DFT results

r2SCAN0 run on Sn2SiGeO6 (C2/m) (remark: doubtful: it includes the strain energy of another functional's geometry) finished: ΔH_mix relative to SnGeO3 (Cmcm) and SnSiO3 (Cmcm) = 12.57 meV/atom